DFT results

Within r²SCAN+U, Na$_{2}$VO$_{8}$P$_{2}$ in P4bm is found to have an average net Bader charge per Na atom of 0.92 e, an average net Bader charge per V atom of 2.16 e, an average net Bader charge per P atom of 3.87 e and an average net Bader charge per O atom of -1.47 e.
Within r²SCAN+U shifted to the HSE06 gap, NiAgF$_{5}$ in C2/c is found to have a calculated excess of the optical onset over the energy gap of 0.01 eV, a direct absorption onset at α = 10 μm⁻¹ of 1.55 eV, a 589 nm absorption coefficient due to k-conserving transitions of 19 per μm and a limiting efficiency of a 0.5-micrometre-thick solar cell based on the direct absorption spectrum of 31.9 %.